DFT results

crystal	space group	system	method	remark	result	lab value
CdZn4Te5	P3m1	neutral Te vacancy	r2SCAN+rVV10	-	total magnetic moment change ΔM upon vacancy formation 0.00 μB	-
La12Y11InO48 (001) surface	Cm	-	DFT-r2SCAN	-	surface energy γ 0.9 J/m²	-
La16Si23CO72	Cm	-	DFT-HSE06	-	computed band-gap energy 5.8 eV	-
Cd15PdO8Te8	C2	-	DFT-HSE06	-	computed band-gap energy 0.4 eV	-
GeSiO4	P3121	B on Ge's site	the study of a defect (r2SCAN, against HSE06's band edges, with one trapped carrier's self-interaction removed)	-	defect formation enthalpy at mid-gap E_F under the growth conditions most favourable to the defect 1.06 eV	-
Ta2CuTe4	P2_1/m	-	r2SCAN+rVV10	-	mass density 9.22 g cm⁻³; ΔE vs. competing phases 28 meV per atom; energy of cohesion 4.75 eV per atom; total density of states (TDOS) at E_F 0.37 per eV per atom	-
ZrHfC (110) surface	Imma	-	DFT-r2SCAN	-	surface energy γ 1.9 J/m²	-
V3O2Te4	C2/m	-	r2SCAN+rVV10	the magnetic order is undecided	magnetic moment per atom 0.6 μB per atom	-
ZnBaP2O7	P-1	-	G0W0 with the Bethe-Salpeter equation (from r2SCAN)	-	computed optical energy gap from BSE on top of G0W0 7.06 eV; lowest direct exciton energy (G0W0+BSE) 7.06 eV; computed binding energy of the exciton associated with the optical gap 0.89 eV	-
BiGeTe3	P-31m	-	r2SCAN+rVV10	-	cell volume per atom 34 Å³ per atom	-
Pb2K2O3	I2_13	-	DFT-r2SCAN	-	mass density 5.95 g cm⁻³; ΔE vs. competing phases -55 meV per atom; energy of cohesion 3.69 eV per atom	density = 5.98 g/cm³ (cubic)
ZrZnN2	Pna2_1	-	DFT-r2SCAN	-	mass density 5.66 g cm⁻³; ΔE vs. competing phases 59 meV per atom; energy of cohesion 5.25 eV per atom	-
baddeleyite-type HfO2	-	-	PBE0	-	magnetic moment per atom 0.0 μB per atom	-
rhombohedral FeBiO3	R3c	-	r2SCAN with spin-orbit coupling	-	net canted moment per magnetic ion 0.041 μB; canting angle of the magnetic moments 0.50 deg	-
NdMnO4	I41/amd	-	r2SCAN, with faces that a learned potential relaxed and DFT didn't	-	5 nm particle formation energy from slabs optimized with a machine learning potential rather than DFT -2.496 eV per atom	-
fcc Fe (110) surface	-	-	DFT-r2SCAN	-	work function φ 3.9 eV	Fe (γ, Fm-3m): work function = 4.68 eV (photoelectric)
orthorhombic W3Lu2O12	-	-	DFT-r2SCAN	-	cell volume per atom 20 Å³ per atom	-
SnZnAg2Se2S2	C2	-	the study of doping limits (r2SCAN+rVV10, against HSE06's band edges)	-	n-type doping limit below the conduction band minimum 0.259 eV; p-type pinning energy relative to the VBM -0.01 eV	-
Zr6O2N	Pnnm	chlorine in an interstitial position	DFT-r2SCAN	with one O atom pushed out of its site, with the framework broken	binding energy of a single interstitial Cl atom 0.59 eV	-
Y2Co17	R-3m	(10-11) surface, slab: large	DFT-r2SCAN	-	E_ads(S) from r2SCAN -2.77 eV	-
half-Heusler MnPtSn	F-43m	(331) surface	DFT-r2SCAN	-	surface energy γ 1.2 J/m²	-
GaGe2Sb	I-42d	start: HSE06	GW (G0W0 from HSE06)	-	computed band-gap energy 0.4 eV	-
InSbSe3	R3m	(0001) surface	r2SCAN+rVV10	-	surface energy γ 0.2 J/m²	-
Rh3Tm2Ge5	C2/c	-	DFT-r2SCAN	4f moments left out	magnetic moment per atom 0.0 μB per atom	-